Calculated properties

ZnCN2 (I-4m2), element: N | the Bethe-Salpeter equation for an X-ray absorption spectrum (on r2SCAN's bands) | N K-edge XANES first-peak cross section (BSE) 3.518 Mb
(HF)3(NF3) (P1) | the Bethe-Salpeter equation for an X-ray absorption spectrum (on r2SCAN's bands) | N K-edge XANES first-peak cross section (BSE) 24.801 Mb
NO2BF4 (P1) | the Bethe-Salpeter equation for an X-ray absorption spectrum (on r2SCAN's bands) | N K-edge XANES first-peak cross section (BSE) 15.322 Mb
H3O4N (R3) | the Bethe-Salpeter equation for an X-ray absorption spectrum (on r2SCAN's bands) | N K-edge XANES first-peak cross section (BSE) 7.301 Mb
CH3NH3F (R3m) | the Bethe-Salpeter equation for an X-ray absorption spectrum (on r2SCAN's bands) | N K-edge XANES first-peak cross section (BSE) 3.909 Mb
delta-NH4Br | the Bethe-Salpeter equation for an X-ray absorption spectrum (on r2SCAN's bands) | N K-edge XANES first-peak cross section (BSE) 11.964 Mb
NF8Br (Cm) | the Bethe-Salpeter equation for an X-ray absorption spectrum (on r2SCAN's bands) | N K-edge XANES first-peak cross section (BSE) 24.654 Mb
NO2H3F4 (C2/m) | the Bethe-Salpeter equation for an X-ray absorption spectrum (on r2SCAN's bands) | N K-edge XANES first-peak cross section (BSE) 15.059 Mb
NH4OF5 (Fmm2) | the Bethe-Salpeter equation for an X-ray absorption spectrum (on r2SCAN's bands) | N K-edge XANES first-peak cross section (BSE) 16.944 Mb